r2SCAN run on amorphous InGaZnO4 of low density (5.53 g/cm³), O atom (bonded to 1 In and 3 Zn; 3.88 Å from the defect) at an O vacancy holding one H (charge -1; as H on metal; the missing O was bonded to 1 Ga and 3 Zn; nearest metals Zn at 2.0 Å, Ga at 2.2 Å, Zn at 2.5 Å, Zn at 2.5 Å and Zn at 2.7 Å) (remark: such values missed their lab check; a learned potential made the glass; it may ionize in a larger cell; metals trap two of the electrons, and in HSE06 such forms are almost never as stable as charge +1) finished: C_Q(¹⁷O) = -2.83 MHz, electric-field-gradient (EFG) asymmetry η = 0.42